First-principles data

α-cristobalite SiO2(101) with 4.9 single silanols per nm², surface O atom (bonded to Si, and to Zr of the adsorbate; 0.4 Å below the adsorbate-free surface's top heavy atom) beside the adsorbed product of the step O-Zr(NMe2)3* + H → O-Zr(NMe2)2(NMeCH2)* + H2 (earlier: Zr(NMe2)4 binds at O-H and loses NMe2 as HNMe2), coverage 0.61 per nm²; r²SCAN+rVV10 (remark: the product may have lower forms); bond distance R(O–Si) 1.59 Å; surface–adsorbate O–Zr bond length 2.01 Å